r2SCAN+rVV10 run on Fdd2 Y₃Ge₅ (010) covered by Fm3̄m Pt (111), coincidence cell 4 finished: work of separation = 3.53 J/m², shortest distance across = 2.35 Å, contact potential = 1.89 eV
DFT (r2SCAN) run on Ta/Ge (001) interface finished: interface energy = 0.639 J/m²
r2SCAN+rVV10 with HSE06 band edges run on P6̄m2 LiPd (101̄1)/Pmc2₁ AlGaN₂ (010) [wurtzite (10-10)] interface (remark: this method failed a lab check: a barrier's change between two metals on one substrate) finished: electron barrier = 2.15 eV, hole barrier = 2.24 eV
r2SCAN+rVV10 run on F4̄3m ZnS (110) covered by Fm3̄m Ir₂P (110) finished: shortest distance across = 2.31 Å, interface dipole = 0.0499 eV
r2SCAN+rVV10 with HSE06 band edges run on Fm3̄m BaF₂ (111) on Fd3̄m Si (110), coincidence cell 2 finished: valence offset (film less substrate) = -5.84 eV, conduction offset (film less substrate) = 1.88 eV
r2SCAN+rVV10 run on I4̄2d AgGaS₂ (101) covered by F4̄3m CdSe (110) finished: work of separation = 0.650 J/m², shortest distance across = 2.37 Å, interface dipole = -0.300 eV
DD-r2SCANH with spin-orbit coupling run on SrLa5Ga5HfO18 (P3) finished: calculated band gap = 6.69 eV
DFT (r2SCAN) run on Sc₃MnO (Pm3̄m) finished: volume = 17.2 Å³ per atom
DFT (r2SCAN) run on TiWB₃ (Cmcm) finished: shear modulus = 247 GPa, Young's modulus = 584 GPa
r2SCAN+rVV10 with HSE06 band edges run on F-43m InAs(110) on R-3m NaScO2(10-14) finished: valence offset (film less substrate) = 2.04 eV, conduction offset (film less substrate) = -3.45 eV
r2SCAN+rVV10 run on F4̄3m AgI (110) covered by F4̄3m CdTe (110) finished: work of separation = 0.555 J/m², shortest distance across = 2.71 Å, interface dipole = -0.419 eV
r2SCAN+rVV10 with HSE06 band edges run on Fm3̄m Pt (111)/Immm Na₂PtO₂ (011) interface (remark: this method failed a lab check: a barrier's change between two metals on one substrate) finished: electron barrier = 2.39 eV, hole barrier = 0.799 eV